| crystal | space group | method | mean interband ε2 from 800 to 2500 nm |
|---|---|---|---|
| CaCo₄Sn₆ | I-42m | r2SCAN meta-GGA | 14 |
| Hf₄IrAg | P4/mmm | r2SCAN meta-GGA | 37 |
| Mg₁₄NiZn | P-6m2 | r2SCAN meta-GGA | 67 |
| Zr2Ir3Si4 | Cmce | r2SCAN meta-GGA | 31 |
| Pd2Cu3Au3 | Immm | r2SCAN meta-GGA | 25 |
| Y2HfPt2 | P4/mbm | r2SCAN meta-GGA | 33 |
| ZrAsSe | P4/nmm | r2SCAN meta-GGA | 9.1 |
| ScIr₂Al | P4/mmm | r2SCAN meta-GGA | 31 |